Simulation summary

Ta3W3Re2C5N3 (space group Pmm2, no. 25)
functional: r²SCAN
bulk modulus: 394 GPa

MgSc2HfTe6 (space group C2/m, no. 12)
functional: r²SCAN+rVV10
bulk modulus: 33 GPa